Computed values

cobalt titanium germanide (CoTi₂Ge₂) (space group No. 127), (100)-oriented surface, 6.1 Å film
functional: DFT-PBEsol
surface energy: 1.9 J/m2

rubidium sodium rhodium chloride (Rb₂NaRhCl₆) (space group No. 164), (11-20)-oriented surface, 10.4 Å film
functional: DFT (LDA)
remark: doubtful: it includes the strain energy of another functional's geometry
surface energy: 0.2 J/m2

Hf2AlC MAX phase (space group P63/mmc), (11-20) surface, 8.1 Å film
functional: DFT (LDA)
remark: doubtful: it includes the strain energy of another functional's geometry
surface energy: 2.7 J/m2

Ca2AsH (space group P4/nmm), (100) surface, 8.7 Å film
functional: DFT-PBEsol
surface energy: 0.7 J/m2

intermetallic Mn₄FeAl₅(110) surface (space group No. 123), 7.9 Å film
functional: DFT-r2SCAN
remark: doubtful: it includes the strain energy of another functional's geometry
surface energy: 1.7 J/m2

intermetallic BaCaIrGa(11-20) surface (space group No. 160), 6.5 Å film
functional: r2SCAN+D3(BJ)-ATM+SOC
remark: doubtful: it includes the strain energy of another functional's geometry
surface energy: 0.8 J/m2

ScHf₂NiCu₂Al₃(010) surface (space group No. 38), 5.6 Å film
functional: DFT-HSE06
remark: doubtful: it includes the strain energy of another functional's geometry
surface energy: 2.2 J/m2

Nb(10-10) surface (space group No. 194), 9.4 Å film
functional: EAM (force field)
surface energy: 1.6 J/m2
experimental value: Nb (Im-3m): mean surface energy 2.1 J/m² (high temperature, printed temperature unit doubtful)

ordered PbSnS₀.₅Se₁.₅(110) surface (space group No. 99), 9.0 Å film
functional: DFT (LDA)
remark: doubtful: it includes the strain energy of another functional's geometry
surface energy: 0.4 J/m2

cadmium oxide (CdO) (space group No. 223), (111)-oriented surface, 5.4 Å film
functional: DFT-HSE06
surface energy: 0.6 J/m2
experimental value: CdO (Fm-3m): mean surface energy 0.5 J/m² (rough surface enthalpy from heat of dissolution of powder, heat of solution calorimetry)

intermetallic Sr₆Pt₂Au(10-10) surface (space group No. 162), 12.9 Å film
functional: r2SCAN+rVV10
surface energy: 0.8 J/m2

15R-ZnS(11-20) surface, 7.6 Å film
functional: DFT-PBEsol
surface energy: 0.5 J/m2

intermetallic Mg₂Zr₂Ti(110) surface (space group No. 139), 8.5 Å film
functional: r2SCAN+D3(BJ)-ATM
surface energy: 1.6 J/m2

ordered In₀.₂Ga₀.₆Al₀.₂P(010) surface (space group No. 8), 5.9 Å film
functional: DFT-r2SCAN
surface energy: 0.9 J/m2

intermetallic CoCu₂(11-20) surface (space group No. 187), 7.4 Å film
functional: DFT-HSE06
remark: doubtful: it includes the strain energy of another functional's geometry
surface energy: 1.6 J/m2

intermetallic Ag₃Ga₂(10-11) surface (space group No. 148), 12.0 Å film
functional: HISS
remark: doubtful: it includes the strain energy of another functional's geometry
surface energy: 0.5 J/m2

ordered ZrSb₀.₅P₀.₅(11-20) surface (space group No. 194), 7.6 Å film
functional: SevenNet-l3i5 (machine-learned potential)
surface energy: 1.4 J/m2

barium titanium oxide (BaTiO₃) (space group No. 12), (001)-oriented surface, 12.1 Å film
functional: rigid-ion Morse (force field)
surface energy: 0.8 J/m2

hexagonal YH3O3 (space group P63/m), (0001) surface, 5.2 Å film
functional: DFT-r2SCAN
surface energy: 0.8 J/m2

Heusler ZrNi₂In(110) surface, 4.4 Å film
functional: vdW-DF-C09
remark: doubtful: it includes the strain energy of another functional's geometry
surface energy: 2.0 J/m2

cobalt nickel germanide (CoNiGe) (space group No. 189), (10-10)-oriented surface, 22.8 Å film
functional: PET-OMat-S (machine-learned potential)
surface energy: 1.8 J/m2

barium nickel silicide (BaNiSi) (space group No. 64), (001)-oriented surface, 3.8 Å film
functional: BEEF-vdW
remark: doubtful: it includes the strain energy of another functional's geometry
surface energy: 1.0 J/m2

WSi₂C₃(010) surface (space group No. 44), 14.3 Å film
functional: BLYP
remark: doubtful: it includes the strain energy of another functional's geometry
surface energy: 1.4 J/m2

hafnium palladium arsenide (HfPdAs) (space group No. 189), (10-10)-oriented surface, 23.0 Å film
functional: DFT-HSE06
remark: doubtful: it includes the strain energy of another functional's geometry
surface energy: 1.6 J/m2

W8Mo (space group I4/mmm), (110) surface, 13.4 Å film
functional: DFT-r2SCAN
surface energy: 3.5 J/m2

LaZnAsN(11-20) surface (space group No. 186), 6.0 Å film
functional: GAM
remark: doubtful: it includes the strain energy of another functional's geometry
surface energy: 0.6 J/m2

Zr3Zn4In2 (space group C2/m), (001) surface, 14.7 Å film
functional: DFT (LDA)
remark: doubtful: it includes the strain energy of another functional's geometry
surface energy: 1.5 J/m2

padmaite (PdBiSe), (001)-oriented surface, 12.8 Å film
functional: PET-OMat-S (machine-learned potential)
surface energy: 0.4 J/m2

MnNi3 (space group I4/mmm), (100) surface, 3.5 Å film
functional: vdW-DF2
remark: not the ground state; doubtful: it includes the strain energy of another functional's geometry
surface energy: 1.8 J/m2

intermetallic Nb₅Ru₆Pt(001) surface (space group No. 71), 6.3 Å film
functional: DFT-r2SCAN
surface energy: 2.7 J/m2

intermetallic PtAgBi₆(11-20) surface (space group No. 148), 10.5 Å film
functional: DFT-PBEsol
surface energy: 0.6 J/m2

LiNbO3-type MgTiO₃(11-20) surface (space group No. 161), 10.1 Å film
functional: DFT (LDA)
remark: doubtful: it includes the strain energy of another functional's geometry
surface energy: 1.6 J/m2